Relaxed structures from a DFT study of Mg on Si's site at the perfect screw dislocation in Si (Fd-3m)

They can include metastable forms and reference structures, such as a clean host or a free molecule. Learned potentials proposed many of the starting structures, and made any amorphous part.

The defect in the dipole's cell (MgSi575), relaxed in r2SCAN with forces of up to 0.13 eV/Å left:
576
Lattice="20.3435 -18.8596 1.9249 19.8426 18.8596 -1.9245 0 0 15.3992" pbc="T T T"
Si 28.891 9.814 -0.953
Si 13.28 8.975 -0.706
Si 26.66 9.062 -0.737
Si 13.279 6.616 -0.635
Si 15.5 9.781 -0.56
Si 24.409 13.009 -0.574
Si 17.765 5.878 -0.464
Si 24.448 5.917 -0.533
Si 19.984 6.684 -0.452
Si 19.973 9.041 -0.494
Si 22.195 9.844 -0.535
Si 15.494 12.141 -0.531
Si 22.186 12.203 -0.484
Si 17.715 12.938 -0.448
Si 17.795 3.524 -0.323
Si 17.69 15.294 -0.318
Si 19.904 16.105 -0.291
Si 13.572 -0.452 0.046
Si 32.456 0.344 -0.028
Si 15.737 0.364 -0.033
Si 39.053 0.389 0.008
Si 19.844 18.457 -0.043
Si 5.593 0.439 0.082
Si 24.647 -3.51 0.392
Si 13.504 -2.811 0.358
Si 5.485 2.783 0.358
Si 34.533 3.484 0.405
Si 26.867 -2.704 0.529
Si 28.758 0.554 0.493
Si 11.318 -3.701 0.644
Si 32.318 2.67 0.551
Si 7.718 3.504 0.607
Si 11.306 -6.02 0.72
Si 7.711 5.878 0.701
Si 29.148 -6.677 0.833
Si 30.016 6.678 0.855
Si 30.022 9.035 0.927
Si 9.054 -6.686 1.045
Si 9.926 6.646 1.046
Si 9.926 9.008 0.964
Si 31.372 -5.933 1.183
Si 27.764 6.012 1.178
Si 12.165 9.743 1.188
Si 25.547 9.849 1.235
Si 31.368 -3.57 1.272
Si 12.208 2.677 1.347
Si 27.754 3.694 1.262
Si 14.412 5.845 1.337
Si 25.543 12.213 1.299
Si 6.76 -2.665 1.38
Si 16.633 6.649 1.436
Si 23.328 6.704 1.401
Si 16.623 9.007 1.384
Si 23.319 9.062 1.372
Si 18.845 9.808 1.43
Si 14.38 12.909 1.392
Si 4.54 -3.487 1.502
Si 33.585 -2.797 1.532
Si 25.573 2.79 1.536
Si 14.429 3.487 1.488
Si 21.107 5.903 1.48
Si 18.833 12.164 1.473
Si 21.052 12.968 1.465
Si 10.288 -0.549 1.604
Si 18.919 2.737 1.635
Si 21.131 3.547 1.612
Si 21.021 15.322 1.606
Si 33.543 -0.451 1.873
Si 16.784 -0.429 1.95
Si 23.331 -0.383 1.922
Si 2.192 0.415 1.908
Si 12.409 0.354 1.882
Si 18.991 0.386 1.896
Si 25.494 0.429 1.85
Si 35.745 0.363 1.94
Si 6.673 -0.341 2.029
Si 19.157 -16.12 2.183
Si 21.368 -15.306 2.203
Si 21.278 -3.541 2.205
Si 16.832 -2.782 2.182
Si 23.488 -2.726 2.249
Si 21.349 -12.951 2.333
Si 19.088 -6.699 2.336
Si 21.306 -5.895 2.345
Si 14.619 -3.586 2.288
Si 35.667 2.709 2.276
Si 4.36 3.571 2.284
Si 16.887 -12.213 2.377
Si 23.567 -12.15 2.407
Si 16.877 -9.856 2.425
Si 23.566 -9.792 2.438
Si 19.099 -9.055 2.381
Si 14.631 -5.94 2.42
Si 14.666 -13.015 2.473
Si 25.79 -6.631 2.508
Si 10.154 -2.773 2.512
Si 12.414 -9.085 2.627
Si 25.786 -8.987 2.574
Si 12.416 -6.737 2.632
Si 28.039 -3.494 2.569
Si 31.155 3.501 2.582
Si 28.027 -5.864 2.693
Si 8.814 2.863 2.654
Si 31.153 5.863 2.708
Si 8.709 0.558 2.931
Si 28.749 0.611 2.938
Si 28.892 9.835 2.905
Si 7.933 -5.866 3.037
Si 11.061 5.843 3.038
Si 32.517 -6.771 3.103
Si 28.903 2.916 3.124
Si 26.659 9.087 3.145
Si 7.945 -3.497 3.155
Si 30.25 -2.768 3.187
Si 11.063 3.478 3.18
Si 13.288 6.622 3.226
Si 26.655 6.735 3.156
Si 13.284 8.979 3.159
Si 24.439 5.934 3.329
Si 15.504 9.779 3.297
Si 22.193 9.837 3.312
Si 15.496 12.137 3.331
Si 24.407 12.995 3.266
Si 34.711 -3.594 3.448
Si 17.759 5.871 3.385
Si 19.981 6.677 3.396
Si 19.97 9.034 3.354
Si 22.184 12.195 3.363
Si 17.715 12.939 3.409
Si 3.389 -2.721 3.485
Si 15.569 2.701 3.473
Si 17.786 3.514 3.525
Si 24.453 3.578 3.454
Si 17.686 15.295 3.547
Si 36.923 -2.787 3.555
Si 22.243 2.769 3.561
Si 19.899 16.106 3.569
Si 3.236 -0.381 3.824
Si 36.898 -0.434 3.81
Si 26.729 -0.339 3.75
Si 15.615 0.359 3.829
Si 22.273 0.419 3.827
Si 39.096 0.384 3.849
Si 19.833 18.455 3.845
Si 13.387 -0.456 3.931
Si 20.091 -0.403 3.855
Si 5.402 0.433 3.901
Si 32.51 0.366 3.875
Si 22.493 -16.096 4.102
Si 18.038 -15.34 4.145
Si 17.948 -3.569 4.122
Si 20.157 -2.755 4.098
Si 30.391 -0.55 4.122
Si 24.631 -3.493 4.234
Si 13.492 -2.8 4.208
Si 5.471 2.791 4.209
Si 18.011 -12.984 4.28
Si 24.687 -12.935 4.334
Si 20.23 -12.179 4.269
Si 20.221 -9.822 4.307
Si 22.443 -9.02 4.348
Si 15.754 -6.723 4.332
Si 22.435 -6.661 4.294
Si 17.971 -5.923 4.254
Si 26.849 -2.672 4.348
Si 34.528 3.493 4.259
Si 13.542 -12.234 4.442
Si 15.758 -9.079 4.366
Si 24.657 -5.855 4.387
Si 32.308 2.689 4.403
Si 26.91 -12.156 4.503
Si 13.54 -9.882 4.505
Si 26.91 -9.802 4.514
Si 11.259 -3.522 4.459
Si 7.657 3.679 4.492
Si 11.266 -5.896 4.556
Si 7.669 5.997 4.565
Si 29.146 -6.693 4.679
Si 30.019 6.666 4.697
Si 29.139 -9.052 4.757
Si 9.929 9.014 4.812
Si 30.02 9.027 4.77
Si 9.05 -6.662 4.905
Si 9.922 6.658 4.889
Si 31.398 -6.029 4.998
Si 27.792 5.928 5.04
Si 31.406 -3.707 5.054
Si 27.79 3.57 5.132
Si 12.161 9.759 5.052
Si 25.531 9.874 5.095
Si 6.769 -2.697 5.2
Si 12.217 2.648 5.226
Si 14.412 5.831 5.194
Si 16.626 9.001 5.237
Si 23.313 9.068 5.226
Si 25.53 12.228 5.159
Si 14.373 12.916 5.249
Si 4.547 -3.506 5.34
Si 14.437 3.469 5.347
Si 21.1 5.908 5.334
Si 16.634 6.641 5.289
Si 23.318 6.712 5.259
Si 18.849 9.805 5.281
Si 18.84 12.163 5.324
Si 21.061 12.97 5.315
Si 33.588 -2.812 5.374
Si 25.574 2.793 5.383
Si 8.689 0.53 5.453
Si 18.914 2.739 5.486
Si 21.126 3.553 5.467
Si 21.034 15.327 5.455
Si 33.658 -0.453 5.711
Si 6.569 -0.373 5.734
Si 18.978 0.388 5.737
Si 25.631 0.442 5.665
Si 16.786 -0.431 5.762
Si 23.425 -0.375 5.759
Si 2.196 0.411 5.814
Si 35.825 0.36 5.781
Si 12.305 0.324 5.877
Si 19.168 -16.125 6.032
Si 16.828 -2.782 6.026
Si 21.379 -15.316 6.051
Si 14.617 -3.59 6.135
Si 21.278 -3.535 6.055
Si 23.489 -2.721 6.1
Si 35.676 2.702 6.115
Si 4.356 3.568 6.141
Si 21.354 -12.961 6.182
Si 16.886 -12.209 6.228
Si 19.098 -9.051 6.232
Si 19.089 -6.695 6.189
Si 21.307 -5.891 6.195
Si 14.665 -13.01 6.33
Si 23.572 -12.16 6.256
Si 16.878 -9.853 6.277
Si 23.563 -9.804 6.286
Si 25.78 -6.664 6.348
Si 14.633 -5.944 6.261
Si 12.409 -9.082 6.448
Si 25.789 -9.025 6.416
Si 12.409 -6.725 6.434
Si 27.997 -3.517 6.379
Si 8.822 2.753 6.361
Si 31.133 3.489 6.438
Si 28.004 -5.883 6.53
Si 10.163 -2.881 6.505
Si 30.378 -0.603 6.612
Si 31.139 5.859 6.558
Si 28.89 9.824 6.749
Si 10.269 -0.576 6.781
Si 7.916 -5.859 6.896
Si 30.245 -2.909 6.891
Si 11.043 5.844 6.883
Si 32.505 -6.752 6.977
Si 7.914 -3.494 7.035
Si 28.911 2.789 7.035
Si 11.031 3.477 7.003
Si 26.656 6.734 6.977
Si 13.28 8.972 7.008
Si 26.657 9.082 6.979
Si 13.279 6.614 7.073
Si 15.501 9.776 7.145
Si 24.411 13.008 7.131
Si 17.766 5.878 7.24
Si 24.442 5.933 7.175
Si 19.974 9.04 7.209
Si 22.196 9.844 7.169
Si 15.495 12.135 7.178
Si 22.187 12.203 7.219
Si 34.69 -3.586 7.31
Si 3.411 -2.723 7.328
Si 15.586 2.706 7.334
Si 24.461 3.579 7.307
Si 19.985 6.683 7.253
Si 17.715 12.936 7.256
Si 36.904 -2.784 7.416
Si 22.249 2.768 7.41
Si 17.797 3.524 7.382
Si 17.69 15.291 7.39
Si 19.903 16.104 7.412
Si 32.381 0.316 7.581
Si 13.573 -0.45 7.75
Si 3.37 -0.38 7.687
Si 20.093 -0.4 7.698
Si 26.632 -0.398 7.67
Si 36.853 -0.435 7.703
Si 15.739 0.365 7.674
Si 22.304 0.417 7.656
Si 39.047 0.381 7.72
Si 19.839 18.456 7.665
Si 5.595 0.438 7.784
Si 28.743 0.539 7.806
Si 22.487 -16.096 7.965
Si 18.042 -15.34 7.989
Si 17.946 -3.561 7.973
Si 20.159 -2.752 7.95
Si 18.013 -12.986 8.126
Si 20.23 -12.183 8.114
Si 22.427 -6.673 8.142
Si 17.968 -5.918 8.105
Si 24.618 -3.522 8.075
Si 13.505 -2.808 8.059
Si 5.485 2.783 8.059
Si 34.524 3.473 8.093
Si 24.687 -12.937 8.194
Si 20.219 -9.828 8.155
Si 15.754 -9.078 8.217
Si 22.439 -9.029 8.195
Si 15.748 -6.72 8.184
Si 24.647 -5.881 8.23
Si 26.831 -2.73 8.203
Si 32.306 2.648 8.219
Si 13.528 -12.223 8.292
Si 11.319 -3.698 8.344
Si 7.718 3.506 8.307
Si 26.903 -12.14 8.401
Si 13.526 -9.859 8.351
Si 26.903 -9.792 8.391
Si 11.307 -6.016 8.42
Si 7.71 5.881 8.401
Si 29.135 -6.693 8.519
Si 30.023 6.684 8.548
Si 29.14 -9.052 8.606
Si 30.024 9.04 8.623
Si 9.054 -6.678 8.746
Si 9.925 6.651 8.746
Si 9.923 9.015 8.664
Si 31.358 -5.941 8.845
Si 31.343 -3.584 8.913
Si 27.783 5.994 8.88
Si 12.154 9.772 8.889
Si 12.206 2.679 9.048
Si 27.788 3.666 8.951
Si 14.411 5.847 9.043
Si 25.548 9.851 8.95
Si 25.545 12.215 9.008
Si 6.761 -2.665 9.081
Si 16.633 6.648 9.138
Si 23.328 6.708 9.112
Si 16.624 9.006 9.087
Si 23.32 9.066 9.077
Si 18.845 9.808 9.132
Si 14.369 12.923 9.089
Si 4.542 -3.488 9.204
Si 33.549 -2.795 9.235
Si 25.595 2.8 9.232
Si 14.428 3.488 9.191
Si 21.109 5.904 9.186
Si 18.834 12.164 9.175
Si 21.053 12.968 9.167
Si 10.287 -0.548 9.303
Si 18.923 2.737 9.34
Si 21.136 3.548 9.321
Si 21.023 15.322 9.307
Si 25.571 0.446 9.549
Si 23.387 -0.38 9.635
Si 33.412 -0.447 9.558
Si 2.189 0.413 9.612
Si 12.406 0.355 9.583
Si 18.995 0.387 9.611
Si 35.658 0.353 9.63
Si 16.787 -0.429 9.657
Si 6.676 -0.341 9.73
Si 19.152 -16.127 9.887
Si 21.363 -15.314 9.905
Si 21.287 -3.537 9.907
Si 16.835 -2.782 9.885
Si 21.341 -12.961 10.033
Si 19.091 -6.698 10.037
Si 21.311 -5.893 10.046
Si 14.622 -3.585 9.989
Si 23.503 -2.727 9.954
Si 35.645 2.703 9.973
Si 4.359 3.571 9.986
Si 16.882 -12.218 10.074
Si 23.558 -12.164 10.107
Si 16.876 -9.859 10.124
Si 23.55 -9.811 10.137
Si 19.098 -9.055 10.08
Si 14.633 -5.939 10.12
Si 14.659 -13.022 10.167
Si 25.756 -6.674 10.201
Si 27.964 -3.593 10.215
Si 10.154 -2.771 10.213
Si 28.891 0.509 10.235
Si 12.417 -9.083 10.324
Si 25.766 -9.018 10.272
Si 12.418 -6.736 10.331
Si 31.173 3.504 10.26
Si 27.981 -5.932 10.379
Si 8.814 2.866 10.354
Si 31.159 5.862 10.398
Si 8.71 0.561 10.632
Si 28.896 9.828 10.606
Si 7.934 -5.865 10.74
Si 30.122 -2.804 10.711
Si 11.059 5.849 10.739
Si 32.494 -6.731 10.799
Si 28.958 2.786 10.776
Si 26.669 9.064 10.849
Si 7.946 -3.496 10.857
Si 11.062 3.483 10.88
Si 13.283 6.637 10.926
Si 26.677 6.701 10.864
Si 13.275 9 10.857
Si 24.45 5.926 11.03
Si 15.5 9.787 10.995
Si 22.192 9.838 11.015
Si 15.489 12.145 11.024
Si 24.406 12.999 10.969
Si 34.693 -3.579 11.145
Si 17.759 5.871 11.086
Si 19.979 6.678 11.098
Si 19.97 9.035 11.055
Si 22.184 12.196 11.065
Si 17.71 12.945 11.106
Si 3.39 -2.719 11.185
Si 15.568 2.7 11.173
Si 17.785 3.515 11.225
Si 24.475 3.571 11.157
Si 17.684 15.301 11.239
Si 36.909 -2.78 11.253
Si 22.262 2.765 11.264
Si 19.897 16.109 11.265
Si 26.886 -0.363 11.414
Si 3.239 -0.379 11.524
Si 36.848 -0.426 11.499
Si 15.609 0.358 11.53
Si 22.319 0.415 11.536
Si 39.062 0.384 11.543
Si 19.825 18.459 11.532
Si 13.383 -0.458 11.63
Si 20.121 -0.402 11.559
Si 5.405 0.435 11.601
Si 32.398 0.455 11.574
Si 22.491 -16.097 11.804
Si 18.023 -15.347 11.842
Si 17.956 -3.567 11.824
Si 20.169 -2.753 11.802
Si 24.653 -3.492 11.938
Si 13.491 -2.802 11.908
Si 5.473 2.793 11.91
Si 18.004 -12.988 11.979
Si 24.687 -12.935 12.035
Si 20.225 -12.182 11.967
Si 20.22 -9.823 12.008
Si 22.443 -9.02 12.048
Si 15.758 -6.722 12.032
Si 22.44 -6.659 11.996
Si 17.976 -5.921 11.955
Si 26.89 -2.695 12.038
Si 34.533 3.525 11.956
Si 13.547 -12.232 12.139
Si 15.76 -9.078 12.065
Si 24.665 -5.858 12.089
Si 32.317 2.737 12.116
Si 26.911 -12.154 12.205
Si 13.542 -9.881 12.202
Si 26.909 -9.799 12.215
Si 11.259 -3.524 12.159
Mg 30.136 -0.652 12.212
Si 7.659 3.683 12.194
Si 11.266 -5.899 12.257
Si 7.671 6.002 12.267
Si 29.136 -6.683 12.375
Si 30.028 6.646 12.396
Si 29.139 -9.043 12.459
Si 9.928 9.027 12.514
Si 30.022 9.012 12.47
Si 9.051 -6.667 12.605
Si 9.924 6.668 12.591
Si 31.37 -5.951 12.686
Si 31.354 -3.597 12.714
Si 27.825 5.844 12.731
Si 12.152 9.795 12.747
Si 27.848 3.45 12.835
Si 25.534 9.868 12.789
Si 6.77 -2.696 12.901
Si 12.216 2.648 12.924
Si 14.41 5.834 12.888
Si 16.624 9.004 12.933
Si 23.315 9.063 12.925
Si 25.531 12.223 12.856
Si 14.369 12.934 12.939
Si 4.548 -3.503 13.041
Si 14.435 3.471 13.043
Si 21.102 5.906 13.031
Si 16.632 6.644 12.986
Si 23.322 6.705 12.957
Si 18.847 9.808 12.978
Si 18.838 12.166 13.019
Si 21.059 12.972 13.012
Si 33.56 -2.768 13.054
Si 25.603 2.769 13.079
Si 8.69 0.531 13.153
Si 18.915 2.737 13.182
Si 21.128 3.551 13.162
Si 21.033 15.329 13.151
Si 6.571 -0.373 13.434
Si 33.579 -0.409 13.391
Si 18.979 0.385 13.427
Si 25.751 0.427 13.352
Si 16.787 -0.433 13.455
Si 23.505 -0.38 13.457
Si 2.19 0.414 13.507
Si 35.777 0.366 13.475
Si 12.302 0.324 13.575
Si 19.158 -16.125 13.729
Si 21.372 -15.316 13.749
Si 16.827 -2.784 13.724
Si 14.616 -3.593 13.833
Si 21.297 -3.529 13.758
Si 23.517 -2.721 13.808
Si 35.667 2.708 13.814
Si 4.356 3.571 13.84
Si 21.352 -12.96 13.881
Si 16.893 -12.195 13.928
Si 19.104 -9.044 13.933
Si 19.096 -6.689 13.89
Si 21.316 -5.885 13.898
Si 14.674 -12.988 14.032
Si 23.572 -12.157 13.956
Si 16.884 -9.842 13.977
Si 23.566 -9.8 13.987
Si 14.632 -5.947 13.96
Si 12.409 -9.089 14.148
Si 25.793 -9.019 14.118
Si 12.408 -6.731 14.133
Si 25.79 -6.656 14.054
Si 28.021 -3.506 14.1
Si 8.823 2.753 14.06
Si 28.016 -5.873 14.24
Si 10.162 -2.882 14.205
Si 31.132 3.482 14.163
Si 31.141 5.851 14.27
Si 10.268 -0.577 14.481
Si 7.917 -5.862 14.596
Si 11.044 5.845 14.58
Si 32.488 -6.701 14.671
Si 7.914 -3.497 14.734
Si 30.26 -2.877 14.652
Si 11.032 3.477 14.702
Si 26.665 6.708 14.652
Si 30.396 -0.561 14.783
Si 28.931 2.728 14.819
Si 34.686 -3.567 14.982
Si 3.409 -2.72 15.026
Si 15.585 2.706 15.028
Si 24.465 3.56 14.997
Si 36.904 -2.775 15.106
Si 22.249 2.763 15.101
Si 22.308 0.41 15.327
Si 3.367 -0.377 15.38
Si 20.095 -0.403 15.379
Si 26.683 -0.379 15.43
Si 36.86 -0.425 15.38
Si 20.159 -2.753 15.645
Si 22.487 -16.092 15.662
Si 18.036 -15.336 15.688
Si 17.946 -3.562 15.67
Si 18.014 -12.982 15.826
Si 20.232 -12.179 15.814
Si 22.438 -6.665 15.845
Si 17.967 -5.918 15.804
Si 24.689 -12.933 15.893
Si 20.224 -9.823 15.855
Si 15.753 -9.077 15.917
Si 22.444 -9.022 15.896
Si 15.747 -6.721 15.883
Si 24.66 -5.867 15.937
Si 13.529 -12.224 15.998
Si 26.905 -12.134 16.102
Si 13.525 -9.86 16.054
Si 26.909 -9.783 16.093
Si 29.144 -9.04 16.313
